Simulation summary

AlGaNi8Y2 in Cmmm, #65, Al_Y[0], periodic cell with 36 atoms; DFT (PBE); average DOS within approximately ±0.4 eV of the Fermi level 0.689 states/eV per atom
RuSc in R-3m, #166; DFT (PBEsol); average DOS within approximately ±0.4 eV of the Fermi level 0.901 states/eV per atom
IrNi2Cu2Al5 in Cm; WC; average DOS within approximately ±0.4 eV of the Fermi level 0.354 states/eV per atom
Ca2GeSi2Zn in Pmm2, #25, Al_Zn, substitution level 1/4; DFT (PBE); average DOS within approximately ±0.4 eV of the Fermi level 0.366 states/eV per atom